{"formula": "Sc2Zn", "sg": "I4/mmm, #139", "xc": "PET-OMat-S (machine-learned potential)", "volume [Å³ per atom]": 21.1}
{"formula": "BaCaRh4In2", "sg": "P2/m, #10", "case": "+1.2% equibiaxial strain in (001)", "xc": "PBEsol", "volume [Å³ per atom]": 24.0}
{"formula": "LuGe", "sg": "Cmcm, #63", "xc": "r²SCAN+SOC", "volume [Å³ per atom]": 20.9}
{"formula": "Ag3Al5", "sg": "Cm", "xc": "HSE06", "volume [Å³ per atom]": 16.6}